DFT results

r2SCAN predicts that glassy Ta–Ge–O (16 at.% Ta, 14.7 at.% Ge and 69.3 at.% O) (remark: a learned potential made the glass) has a dielectric constant κ (static) of 12.1. r2SCAN gives glassy SiS (atomic ratio Si:S = 49:51) (remark: a learned potential made the glass) a dielectric constant κ (static) of 7.00. r2SCAN gives glassy Al–Zn–B–Ba–O (29.8 at.% Al, 5 at.% Zn, 4.6 at.% B, 2.1 at.% Ba and 58.6 at.% O) (remark: a learned potential made the glass) a dielectric constant κ (static) of 9.50. r2SCAN gives glassy Zn–In–O (26.8 at.% Zn, 18.6 at.% In and 54.6 at.% O) (remark: a learned potential made the glass) a dielectric constant κ (static) of 14.0.